Calculated properties

| Crystal | Space group | System | Method | Remark | Result |
|---|---|---|---|---|---|
| aluminum nitride | - | point defect Cl$_{\mathrm{N}}$, RTA at T = 300 K, 1×10²⁰ cm⁻³ neutral defects, Cl displaced from the lattice site after relaxation | PBEsol (partly with r²SCAN force constants) + T-matrix and Boltzmann transport | the same calculation in r2SCAN missed its lab check; the change in the bonds probably reaches beyond the atoms calculated | frequency below which phonons contribute 50% of κ$_{L}$ 5.1 THz; mean free path below which phonons carry 50% of the heat 52 nm |
| otherwise hydrogen-terminated Si(001) 2x1 surface | - | reaction NH3(g) → NH2* + H* (dissociative adsorption) at the two atoms of one dimer (bare Ge and bare Ge), surface cell area 2.36 nm² | RPBE//r²SCAN+rVV10 | r2SCAN+rVV10 missed its lab check on barriers | surface reaction barrier from the adsorbed reactant, E$_{act}$ 1.28 eV; apparent barrier referenced to separated reactants 0.60 eV; reverse barrier height E$_{b}$,rev 1.21 eV |
| the gas-phase dissociative electron attachment e⁻ + AuCl(NH3) → AuCl⁻ + NH3 | - | - | ωB97M-V//ωB97X-D3(BJ) | not checked against measurements | E$_{th}$ (thermochemical, 0 K) -0.11 eV |
| zirconium-doped HfO$_{2}$ in the polar Pca2_1 phase, Zr on 25% of cation sites | - | cell and ions relaxed to zero stress, single Hf$_{24}$Zr$_{8}$O$_{64}$ SQS cell, single-domain state, 1 along the long axis, 3 along P measured from the fluorite phase | DFT-r2SCAN | not checked against measurements | C$_{44}$ 95 GPa; C$_{55}$ 92 GPa; C$_{66}$ 134 GPa |
| FE PbTiO$_{3}$ (tetragonal, P4mm, (001) orientation) between the Ir-terminated faces of two IrAl(001) electrodes shorted together | - | 16 cation planes thick, ending in TiO2 below and PbO above, CsCl-type IrAl strained to fit the film, abrupt single-domain model, polarized away from the top interface, planes counted from the interface that the polarization points away from | r²SCAN+rVV10 | not checked against measurements; the electrode is strained by up to 8.3% | plane-resolved DOS at E = E$_{F}$ in cation plane no. 1 0.22 per eV per cation; plane-resolved DOS at E = E$_{F}$ in cation plane no. 2 0.072 per eV per cation; plane-resolved DOS at E = E$_{F}$ in cation plane no. 3 0.0089 per eV per cation; plane-resolved DOS at E = E$_{F}$ in cation plane no. 4 0.0036 per eV per cation; plane-resolved DOS at E = E$_{F}$ in cation plane no. 5 0.00048 per eV per cation; plane-resolved DOS at E = E$_{F}$ in cation plane no. 6 0.00026 per eV per cation |
| NH$_{3}$* dissociation to NH$_{2}$* + H* on CO/Mo(110) with 12.5 CO species/nm² | - | 1.12 nm² surface supercell | r²SCAN+rVV10//rev-vdW-DF2 | the same calculation in rev-vdW-DF2 missed its lab check on clean surfaces' barriers; the products may have a lower form, or attract | reverse barrier referenced to the products adsorbed separately 0.94 eV |
| Ru(chd)(CO)3 adsorbed on Ru(10-11) | - | chd: 1,3-cyclohexadiene | rev-vdW-DF2 | some starts fell apart, so it may be short-lived | shortest Ru_ads–Ru_surf distance 2.67 Å; shortest C-Ru distance (adsorbate C, surface Ru) 1.99 Å; shortest H-Ru distance (adsorbate H, surface Ru) 1.89 Å; shortest O-Ru distance (adsorbate O, surface Ru) 2.23 Å; length of the longest Ru-C bond within the adsorbed species 2.30 Å; largest C-C bond length inside the adsorbate 1.53 Å |
| gas-phase oxidative addition Ir(C2H4)(acac) + Si2H6 → Ir(C2H4)(SiH3)2(acac) | - | acac: acetylacetonate | ωB97X-D3(BJ) | the bond is only partly broken in the product | distance between the formerly bonded Si atoms in the product 2.78 Å; Mayer bond order of the broken Si–Si bond in the product 0.29; Ir–Si internuclear separation for the product's new bond 2.31 Å; Hirshfeld charge on Ir in the product 0.13 e |
| O_i defect in amorphous In-Ga-Zn oxide, cation ratio In:Ga:Zn = 1:4:1 | - | at a site where it rests at charge 0 as a peroxide ion, with O bonded to Ga at 1.89 Å, In at 2.11 Å, and O bonded to Ga at 1.94 Å, Zn at 2.10 Å, Fermi level at the conduction band minimum, against ½O2 | DFT-r2SCAN | a learned potential made the glass; not checked against measurements, and a related check on crystals missed; one site in one model | charged-state formation energy (q = 0) 0.94 eV; charged-state formation energy (q = -2) -1.39 eV |
| the gas-phase dissociative ionization e⁻ + BiOCl → BiO⁺ + Cl + 2 e⁻ | - | - | ωB97M-V//ωB97X-D3(BJ) | not checked against measurements | E$_{th}$ (thermochemical, 0 K) 11.10 eV |
| gas-phase reaction e + Ti(SiH$_{3}$)Cl$_{3}$ → SiH$_{3}$⁺ + TiCl$_{3}$ + 2e | - | - | r²SCAN-D4//ωB97X-D3(BJ) | not checked against measurements | E$_{th}$ (thermochemical, 0 K) 10.06 eV |
| α-Al2O3 | R-3c | interstitial As, charge +3, no free-carrier scattering, 1e20 defects/cm³, 300 K, relaxation-time approximation | HSE06 (partly with r²SCAN force constants) + T-matrix and Boltzmann transport | the same calculation in r2SCAN missed its lab check on dopants that give free carriers; the defect's scattering is probably a little low | frequency below which phonons contribute 50% of κ$_{L}$ 3.5 THz; mean free path below which phonons carry 50% of the heat 69 nm |
| the gas-phase dissociative electron attachment e⁻ + Mo(NtBu)(NH2)2 → Mo(NH2)2 + NtBu⁻ | - | - | ωB97M-V//ωB97X-D3(BJ) | not checked against measurements; a ground state's spin is unsure | E$_{th}$ (thermochemical, 0 K) 4.17 eV |
| RhF$_{5}$* on Rh(111) | - | - | detailed balance with unit sticking on RPBE//rev-vdW-DF2 | the same calculation in rev-vdW-DF2 missed its lab check on binding energies | log10(k$_{des}$/s⁻¹) at 200 °C -15.3; log10(k$_{des}$/s⁻¹) at 300 °C -9.5; log10(k$_{des}$/s⁻¹) at 400 °C -5.4 |
| gas-phase reaction Ta(OtBu)5 + NH3 → Ta(NH2)(OtBu)4 + tBuOH | - | - | transition-state theory on ωB97M(2)//PBE0-D3(BJ) | not checked against measurements; the saddle lies below the separated products; the barrier from the reactants' complex may be much higher | log10 of the reaction frequency per molecule (s⁻¹) in 100 Pa of co-reactant at 200 °C -0.6; log10 of the reaction frequency per molecule (s⁻¹) in 100 Pa of co-reactant at 300 °C -0.2; log10 of the reaction frequency per molecule (s⁻¹) in 100 Pa of co-reactant at 400 °C 0.1 |
| an antiparallel bilayer of HfS2 on H-MoTe2 in AbA BaC stacking | - | sites lettered from the bottom, anions in capitals, strained to a common lattice | r²SCAN+rVV10 | not checked against measurements; rough, as the gap is nearly or fully closed | absolute K-point VBM position (referenced to the vacuum above) -5.239 eV; fraction of the VBM state localized on layer 1 from the bottom 100 %; fraction of the VBM state localized on layer 2 from the bottom 0.00 %; conduction band minimum at M relative to the top vacuum level -5.189 eV; layer-projected weight of the conduction band minimum (CBM) on layer 1 from the bottom 2 %; layer-projected weight of the conduction band minimum (CBM) on layer 2 from the bottom 98 % |